[DFT (r2SCAN)] As5 Be1 Cu1 Si3 in P1: G-modulus = 56 GPa, Young's modulus (Y) = 138 GPa
[DFT (r2SCAN)] B1 Be1 Zr1 in P63/mmc: G-modulus = 159 GPa, Young's modulus (Y) = 367 GPa
[r²SCAN+rVV10] ZnAlSbTe in R3m: G-modulus = 29 GPa, Young's modulus (Y) = 73 GPa
[DFT (r2SCAN)] Al5 Co6 Si1 in Cmmm: G-modulus = 129 GPa, Young's modulus (Y) = 316 GPa
[DFT (r2SCAN)] Co4 Fe1 Ta1 in P4/mmm: G-modulus = 98.7 GPa, Young's modulus (Y) = 254 GPa
[DFT (r2SCAN)] Fe1 Mn3 Rh6 in Cm: G-modulus = 79 GPa, Young's modulus (Y) = 207 GPa
[DFT (r2SCAN)] TiRu2Te in Fm-3m: G-modulus = 25.6 GPa, Young's modulus (Y) = 73.6 GPa
[r²SCAN+rVV10] Mg3 S4 V1 in R-3m: G-modulus = 59 GPa, Young's modulus (Y) = 145 GPa
[DFT (r2SCAN)] Bi2TeS2 in R-3m: G-modulus = 14 GPa, Young's modulus (Y) = 35 GPa
[DFT (r2SCAN)] B6 Fe5 W4 in P4/mbm: G-modulus = 178 GPa, Young's modulus (Y) = 440 GPa
[r²SCAN+U] Ag2BiNi2V3O12 in I41/acd: G-modulus = 43 GPa, Young's modulus (Y) = 116 GPa
[DFT (r2SCAN)] FeCoSi2 in R3: G-modulus = 146 GPa, Young's modulus (Y) = 363 GPa
[DFT (r2SCAN)] Nb2 Se1 in P4/nmm: G-modulus = 37 GPa, Young's modulus (Y) = 93 GPa
[r²SCAN+rVV10] Cl2 Ni1 Se2 W1 in P3m1: G-modulus = 25 GPa, Young's modulus (Y) = 63 GPa
[DFT-PBEsol] Al1 Tb3 in Pm-3m: G-modulus = 35 GPa, Young's modulus (Y) = 86 GPa
[r²SCAN+U] Fe2 Mn1 O5 in C2/c: G-modulus = 100 GPa, Young's modulus (Y) = 257 GPa